Calculated properties

Compound & Symmetry & Case & Functional & Remark & me* [m0] & measured \\
\hline
GeSi4 & No. 160 & - & RPBE & - & 0.28 & - \\
AlB3N2P2 & No. 8 & - & GFN1-xTB (tight binding) & - & 0.32 & - \\
lead tin titanium oxide (PbSnTi2O6) & No. 123 & - & revTPSS & doubtful & 0.65 & - \\
zirconium platinum germanide (ZrPtGe) & No. 216 & - & r²SCAN & - & 1.07 & - \\
silver tantalum oxide (Ag2Ta8O21) & No. 12 & - & r²SCAN & - & 1.73 & - \\
barium lead zirconium oxide (Ba2PbZr3O9) & No. 123 & 2.5 GPa & GGA-PBEsol & doubtful & 0.57 & - \\
In2GeSiO7 & No. 8 & biaxially strained by +2.4% in the (001) plane & GGA-PBE & - & 0.28 & - \\
GeC3O8 & No. 5 & - & GLLB-SC & - & 0.99 & - \\
barium lead copper oxide (BaPbCu4O4) & No. 119 & - & LDA & - & 0.77 & - \\
GaSBr & Pmmn & - & GGA-PBE & doubtful & 0.69 & - \\
cubic K2SiF6 & No. 225 & uniaxial [001] strain of -0.8% & r²SCAN+D3(BJ) & - & 0.57 & - \\
Cd3STe2 & No. 8 & biaxially strained by -1.2% in the (001) plane & GGA-PBE & doubtful: the gap is so narrow that the bands may be inverted & 0.06 & - \\
cubic TiBaO3 & No. 221 & uniaxial [001] strain of +2% & WC & - & 0.56 & TiBaO3 (P4mm): electron mass = 6.5 m_e (n-type) \\
Mo2S3Se & - & sheet, +1% biaxial strain in its plane & vdW-DF-cx & - & 0.48 & - \\
gadolinium indium gallium oxide (GdInGa2O6) & No. 8 & - & GGA-PBE & - & 0.25 & - \\
HfSSe & No. 156 & +3% (0001) biaxial strain, out-of-plane dimension fixed & PBE+D3(BJ) & - & 0.60 & - \\